First-principles data

compound & space group & system & method & result \\
\hline
CuGaO$_{3}$ & #148 & - & r2SCAN+U & compression modulus 213 GPa \\
ZrTi$_{2}$Bi & #131 & - & r2SCAN+rVV10, from the optical spectrum & intraband plasma energy ħω_p 2.93 eV \\
MgPt$_{3}$Ga$_{3}$ & #148 & - & r²SCAN & cell volume per atom 16.3 Å^3/atom \\
Cs$_{3}$Nb$_{2}$Cl$_{9}$ & #194 & - & r2SCAN+rVV10 & elastic shear modulus 10 GPa; Young's modulus 24 GPa \\
YPd$_{5}$As & #123 & - & anisotropic Eliashberg theory in r2SCAN & superconducting transition temperature from anisotropic Eliashberg theory in r2SCAN, including any correction for spin-orbit coupling 0.0 K \\
Pd$_{5}$Se$_{8}$ & #216 & - & r²SCAN & total magnetic moment per atom 0.00 μB/atom \\
Zn$_{3}$BeS$_{4}$ & #215 & - & r2SCAN with the gap of HSE06, with independent particles & largest principal refractive index at 1550 nm 2.29 \\
(21$\bar{1}$) dicalcium uranate surface & #14 & - & r²SCAN & γ$_{surf}$ 0.73 J/m² \\
Ba2Sn2Bi & Immm & - & r2SCAN+rVV10 & ω$_{p}$,mid/ω$_{p}$,max (principal values) 0.71; solar-weighted absorptance of a planar surface 48 %; visible light transmittance of a film 10 nm thick 34 %; −ε′/ε″ (1550 nm) 0.00; reflectivity at 1550 nm 52 %; absolute reflectance anisotropy between polarizations at 1550 nm 37 points \\
GdY$_{2}$Ni$_{9}$ & #166 & - & r²SCAN & elastic shear modulus 60 GPa; Young's modulus 158 GPa \\
MgAuInSe3 & Cm & - & HSE06 with spin-orbit coupling where it matters, averaged at 300 K, over all directions & average hole effective mass (HSE06) 0.62 m_e \\
trigonal BaSi2 & P-3m1 & - & r²SCAN & total magnetic moment per atom 0.00 μB/atom \\
orthorhombic perovskite CaVO$_{3}$ & - & element: O & PBEsol, harmonic & O RMS thermal displacement per Cartesian direction at 298 K from PBEsol 0.075 Å \\
Mg$_{2}$Ge$_{3}$O$_{8}$ & #186 & - & r2SCAN+U & elastic shear modulus 79 GPa; Young's modulus 204 GPa \\
PtSnO$_{4}$ & #65 & - & HSE & ΔH$_{f}$ -1.07 eV atom⁻¹ \\
MgCu₂SiTe₄ & I4̄2m, #121 & - & an optimally tuned hybrid (PBE-based, with a spin-orbit correction) & calculated energy difference ΔE$_{g}$ between the smallest direct and fundamental band gaps using the optimally tuned (OT) hybrid 0.06 eV \\